First-principles data

With r2SCAN+rVV10, we obtain for one Nb atom on free-standing monolayer 1H-MoS2 with a 21.8° tilt boundary of pentagons and heptagons, with S-S bonds (where it lands) a Bader charge of Nb of 1.52 e, a Hirshfeld moment of Nb of 0.00 μB, a net spin moment of 1 μB, a shortest Nb-S distance of 2.38 Å and a shortest Nb-Mo distance of 2.58 Å.
With r2SCAN, we obtain for an added Nb atom (bonded to 6 O at 1.80 to 2.21 Å; 2.9 Å into the monoclinic HfO2(010) from the electrode's outer plane) at Nb on Hf's site (2.9 Å into the monoclinic HfO2(010) from the electrode's outer plane) in a stack of m-HfO2(010) with TiN(001) top and bottom electrodes and 3.7 additional O atoms per nm² (remark: one small model of the interface) a Bader charge of Nb (ground state) of 2.84 e and a gain of electrons on the atom with a core hole (in the bands within about 1 eV of the Fermi level) of 0.89.
Calculations on a Nb atom (bonded to 5 Cl, and to 3 Rh of the surface) of intact adsorbed NbCl5 on bare Rh(111) (coverage 1.01 per nm²) with r2SCAN on r2SCAN+rVV10 geometries (remark: at best metastable, as a reacted form is lower) yield a Bader charge of Nb (ground state) of 1.96 e, a Bader charge of Nb (with the core hole, counting its charge) of 1.52 e and an adsorbate's gain of Bader electrons with the core hole (which overstates the charge transfer) of 1.24.